{"compound": "glassy InGaZnO4", "system": "O atom (bonded to 3 Ga; 2.70 Å from the defect) at an O vacancy (charge +2; the missing O was bonded to 2 In and 1 Zn; nearest metals In at 2.2 Å, Ga at 2.4 Å, Zn at 2.7 Å, Ga at 3.0 Å and In at 3.0 Å)", "method": "DFT (r2SCAN)", "remark": "such values missed their lab check; a learned potential made the glass", "electric quadrupole coupling constant C_Q of the O-17 nucleus [MHz]": 5.12, "electric-field-gradient (EFG) asymmetry η": 0.23}